{"compound": "InS", "space_group": "P6_3/mmc", "method": "HSE06+D3(BJ)", "remark": "doubtful: it includes the strain energy of another functional's geometry", "ΔE relative to P-6m2 [meV per atom]": 1.78}
{"compound": "InGaN2", "space_group": "Pna21", "method": "r²SCAN", "ΔE relative to P-6m2 [meV per atom]": -313.1}